DFT (PBEsol) predicts that Ta2NbMoC3 (R3m) has an elastic tensor component C33 of 519.4 GPa, an elastic tensor component C44 of 141.6 GPa, a Poisson's ratio (Voigt–Reuss–Hill average) of 0.278, a longitudinal sound velocity vl (polycrystalline) of 6.546 km/s, an isotropic aggregate VS of 3.632 km/s and a ΘD (elastic) of 528.2 K.
DFT (PBEsol) gives tetragonal VY2PO8 (I-4m2) an elastic tensor component C33 of 345.6 GPa, an elastic tensor component C44 of 53.68 GPa, a Poisson's ratio (Voigt–Reuss–Hill average) of 0.327, a longitudinal sound velocity vl (polycrystalline) of 7.049 km/s, an isotropic aggregate VS of 3.575 km/s and a ΘD (elastic) of 513.4 K.
r2SCAN meta-GGA predicts that hexagonal ZrBe5 (P6/mmm) has an elastic tensor component C33 of 278.9 GPa, an elastic tensor component C44 of 168.9 GPa, a Poisson's ratio (Voigt–Reuss–Hill average) of 0.154, a longitudinal sound velocity vl (polycrystalline) of 8.851 km/s, an isotropic aggregate VS of 5.659 km/s and a ΘD (elastic) of 848.0 K.
optPBE-vdW gives Pd2AuIn (P4/mmm) an elastic tensor component C33 of 176.6 GPa, an elastic tensor component C44 of 65.04 GPa, a Poisson's ratio (Voigt–Reuss–Hill average) of 0.334, a longitudinal sound velocity vl (polycrystalline) of 3.957 km/s, an isotropic aggregate VS of 1.976 km/s and a ΘD (elastic) of 255.0 K.
rVV10 gives trigonal Ti2ZrTe6 (P-31m) an elastic tensor component C33 of 46.76 GPa, an elastic tensor component C44 of 14.90 GPa and a Poisson's ratio (Voigt–Reuss–Hill average) of 0.259.
DFT (PBEsol) predicts that Zr3O2S (P63/mmc) has an elastic tensor component C33 of 293.6 GPa, an elastic tensor component C44 of 141.9 GPa, a Poisson's ratio (Voigt–Reuss–Hill average) of 0.314, a longitudinal sound velocity vl (polycrystalline) of 6.593 km/s, an isotropic aggregate VS of 3.432 km/s and a ΘD (elastic) of 480.6 K.
DFT (PBEsol) gives trigonal Pb2ZnSe3 (P-3m1) an elastic tensor component C33 of 91.81 GPa, an elastic tensor component C44 of 26.88 GPa, a Poisson's ratio (Voigt–Reuss–Hill average) of 0.382, a longitudinal sound velocity vl (polycrystalline) of 3.190 km/s, an isotropic aggregate VS of 1.396 km/s and a ΘD (elastic) of 161.1 K.
HSE06 hybrid DFT gives NbFeNiSi2 (I-4m2) an elastic tensor component C33 of 389.7 GPa, an elastic tensor component C44 of 102.1 GPa, a Poisson's ratio (Voigt–Reuss–Hill average) of 0.278, a longitudinal sound velocity vl (polycrystalline) of 7.375 km/s, an isotropic aggregate VS of 4.091 km/s and a ΘD (elastic) of 583.3 K.
r2SCAN meta-GGA predicts that rhombohedral magnesium selenide (R3m) has an elastic tensor component C33 of 81.36 GPa, an elastic tensor component C44 of 15.90 GPa, a Poisson's ratio (Voigt–Reuss–Hill average) of 0.342, a longitudinal sound velocity vl (polycrystalline) of 4.758 km/s, an isotropic aggregate VS of 2.334 km/s and a ΘD (elastic) of 262.8 K.
DFT (PBEsol) gives tetragonal MgB2SiN4 (I-42m) an elastic tensor component C33 of 466.1 GPa, an elastic tensor component C44 of 197.5 GPa, a Poisson's ratio (Voigt–Reuss–Hill average) of 0.244, a longitudinal sound velocity vl (polycrystalline) of 11.93 km/s, an isotropic aggregate VS of 6.937 km/s and a ΘD (elastic) of 1143 K.
DFT (PBEsol) gives HfSc3Ga4Sb4 (I4mm) an elastic tensor component C33 of 126.1 GPa, an elastic tensor component C44 of 14.13 GPa, a Poisson's ratio (Voigt–Reuss–Hill average) of 0.328, a longitudinal sound velocity vl (polycrystalline) of 4.000 km/s, an isotropic aggregate VS of 2.026 km/s and a ΘD (elastic) of 244.4 K.
DFT (PBEsol) gives tetragonal Zr2TiSi2 (P4/mbm) an elastic tensor component C33 of 217.8 GPa, an elastic tensor component C44 of 128.0 GPa, a Poisson's ratio (Voigt–Reuss–Hill average) of 0.225, a longitudinal sound velocity vl (polycrystalline) of 7.102 km/s, an isotropic aggregate VS of 4.228 km/s and a ΘD (elastic) of 539.4 K.
HSE06 hybrid DFT predicts that Sc3VRu4 (P4/mmm) has an elastic tensor component C33 of 338.6 GPa, an elastic tensor component C44 of 72.82 GPa, a Poisson's ratio (Voigt–Reuss–Hill average) of 0.286, a longitudinal sound velocity vl (polycrystalline) of 6.188 km/s, an isotropic aggregate VS of 3.389 km/s and a ΘD (elastic) of 452.5 K.
DFT (PBEsol) predicts that hexagonal Pd5Fe (P-62m) has an elastic tensor component C33 of 323.6 GPa, an elastic tensor component C44 of 51.39 GPa, a largest atomic spin magnetic moment of 3.342 μ_B, a Poisson's ratio (Voigt–Reuss–Hill average) of 0.355, a longitudinal sound velocity vl (polycrystalline) of 5.002 km/s and an isotropic aggregate VS of 2.369 km/s.
DFT (PBEsol) gives tetragonal CdMgK2Sb2 (P-4m2) an elastic tensor component C33 of 37.43 GPa, an elastic tensor component C44 of 10.98 GPa, a Poisson's ratio (Voigt–Reuss–Hill average) of 0.253, a longitudinal sound velocity vl (polycrystalline) of 3.296 km/s, an isotropic aggregate VS of 1.897 km/s and a ΘD (elastic) of 199.4 K.
DFT (PBEsol) predicts that trigonal NbTa2Mo3C6 (P-3m1) has an elastic tensor component C33 of 553.6 GPa, an elastic tensor component C44 of 253.8 GPa, a Poisson's ratio (Voigt–Reuss–Hill average) of 0.258, a longitudinal sound velocity vl (polycrystalline) of 7.580 km/s, an isotropic aggregate VS of 4.331 km/s and a ΘD (elastic) of 653.2 K.
DFT (PBEsol) predicts that tetragonal Ag3RuY4 (P4/mmm) has an elastic tensor component C33 of 115.5 GPa, an elastic tensor component C44 of 39.44 GPa, a Poisson's ratio (Voigt–Reuss–Hill average) of 0.318, a longitudinal sound velocity vl (polycrystalline) of 4.215 km/s, an isotropic aggregate VS of 2.179 km/s and a ΘD (elastic) of 259.5 K.
DFT (PBEsol) gives tetragonal AuCaSr2 (P4mm) an elastic tensor component C33 of 37.39 GPa, an elastic tensor component C44 of 13.77 GPa, a ħω_p (directional average) of 3.541 eV, a bare in-plane plasma frequency ωp,ab of 3.350 eV, a Drude plasma energy ħω_p along the c axis of 3.894 eV and an orientation-averaged ρλ product of 20.39 10⁻¹⁶ Ω m².
HSE06 hybrid DFT gives trigonal MoTaCN (P-3m1) an elastic tensor component C33 of 840.2 GPa, an elastic tensor component C44 of 281.4 GPa, a Poisson's ratio (Voigt–Reuss–Hill average) of 0.221, a longitudinal sound velocity vl (polycrystalline) of 7.498 km/s, an isotropic aggregate VS of 4.488 km/s and a ΘD (elastic) of 674.4 K.
HSE06 hybrid DFT predicts that rhombohedral In4NP2As (R3m) has an elastic tensor component C33 of 147.6 GPa, an elastic tensor component C44 of 29.50 GPa, a Poisson's ratio (Voigt–Reuss–Hill average) of 0.312, a theoretical Vickers hardness (Hv, empirical model) of 4.759 GPa, a longitudinal sound velocity vl (polycrystalline) of 4.639 km/s and an isotropic aggregate VS of 2.425 km/s.
PBEsol0 gives tetragonal Ca2SrBaSb2O (I4mm) an elastic tensor component C33 of 70.87 GPa, an elastic tensor component C44 of 25.43 GPa, a Poisson's ratio (Voigt–Reuss–Hill average) of 0.224, a longitudinal sound velocity vl (polycrystalline) of 4.328 km/s, an isotropic aggregate VS of 2.581 km/s and a ΘD (elastic) of 279.2 K.
DFT (PBEsol) predicts that rhombohedral AuCs2Br (R-3m) has an elastic tensor component C33 of 15.19 GPa, an elastic tensor component C44 of 9.02 GPa, a Poisson's ratio (Voigt–Reuss–Hill average) of 0.301, a longitudinal sound velocity vl (polycrystalline) of 1.919 km/s, an isotropic aggregate VS of 1.024 km/s and a ΘD (elastic) of 94.97 K.
HSE06 hybrid DFT gives tetragonal NiRh2HgC (P4/mmm) an elastic tensor component C33 of 310.5 GPa, an elastic tensor component C44 of 78.14 GPa, a Poisson's ratio (Voigt–Reuss–Hill average) of 0.329, a longitudinal sound velocity vl (polycrystalline) of 5.285 km/s, an isotropic aggregate VS of 2.669 km/s and a ΘD (elastic) of 380.9 K.
DFT (PBEsol) predicts that tetragonal In2Pt2CdSc (P-4m2) has an elastic tensor component C33 of 136.4 GPa, an elastic tensor component C44 of 8.42 GPa, a Poisson's ratio (Voigt–Reuss–Hill average) of 0.424, a longitudinal sound velocity vl (polycrystalline) of 3.539 km/s, an isotropic aggregate VS of 1.286 km/s and a ΘD (elastic) of 156.6 K.
HSE06 hybrid DFT gives trigonal Sc6O (P-31m) an elastic tensor component C33 of 143.5 GPa, an elastic tensor component C44 of 37.10 GPa, a Poisson's ratio (Voigt–Reuss–Hill average) of 0.264, a longitudinal sound velocity vl (polycrystalline) of 6.253 km/s, an isotropic aggregate VS of 3.540 km/s and a ΘD (elastic) of 424.0 K.
DFT (PBEsol) gives trigonal Ga4InBP6 (P3m1) an elastic tensor component C33 of 194.8 GPa, an elastic tensor component C44 of 44.55 GPa, a Poisson's ratio (Voigt–Reuss–Hill average) of 0.261, a theoretical Vickers hardness (Hv, empirical model) of 7.441 GPa, a longitudinal sound velocity vl (polycrystalline) of 6.029 km/s and an isotropic aggregate VS of 3.429 km/s.
HSE12s predicts that tetragonal HgNaSbTe4 (I-4) has an elastic tensor component C33 of 14.75 GPa, an elastic tensor component C44 of 4.17 GPa, a Poisson's ratio (Voigt–Reuss–Hill average) of 0.359, a longitudinal sound velocity vl (polycrystalline) of 1.823 km/s, an isotropic aggregate VS of 0.855 km/s and a ΘD (elastic) of 82.99 K.
DFT (PBEsol) gives BaIrGe (P4/nmm) an elastic tensor component C33 of 12.01 GPa, an elastic tensor component C44 of 9.80 GPa, a Poisson's ratio (Voigt–Reuss–Hill average) of 0.190, a longitudinal sound velocity vl (polycrystalline) of 2.547 km/s, an isotropic aggregate VS of 1.576 km/s and a ΘD (elastic) of 171.7 K.
DFT (PBEsol) predicts that rhombohedral InLi2RbBr6 (R-3) has an elastic tensor component C33 of 19.48 GPa, an elastic tensor component C44 of 4.49 GPa, a largest normal-mode wavenumber at the simulation cell's Brillouin-zone center of 280.9 cm^-1, a Poisson's ratio (Voigt–Reuss–Hill average) of 0.276, a longitudinal sound velocity vl (polycrystalline) of 2.509 km/s and an isotropic aggregate VS of 1.396 km/s.
DFT (PBEsol) predicts that trigonal WTaSi2C4 (P3m1) has an elastic tensor component C33 of 474.4 GPa, an elastic tensor component C44 of 38.25 GPa, a Poisson's ratio (Voigt–Reuss–Hill average) of 0.342, a longitudinal sound velocity vl (polycrystalline) of 6.333 km/s, an isotropic aggregate VS of 3.102 km/s and a ΘD (elastic) of 456.3 K.
HISS gives hexagonal ScLu3B8 (P6/mmm) an elastic tensor component C33 of 404.2 GPa, an elastic tensor component C44 of 196.9 GPa, a mixing enthalpy with respect to P6/mmm ScB2 and P6/mmm LuB2 of 8.082 meV per atom, a Poisson's ratio (Voigt–Reuss–Hill average) of 0.112, a longitudinal sound velocity vl (polycrystalline) of 7.438 km/s and an isotropic aggregate VS of 4.918 km/s.
DFT (PBEsol) predicts that BaCuAlSi2 (I-4m2) has an elastic tensor component C33 of 129.7 GPa, an elastic tensor component C44 of 26.81 GPa, a Poisson's ratio (Voigt–Reuss–Hill average) of 0.301, a longitudinal sound velocity vl (polycrystalline) of 5.091 km/s, an isotropic aggregate VS of 2.717 km/s and a ΘD (elastic) of 337.4 K.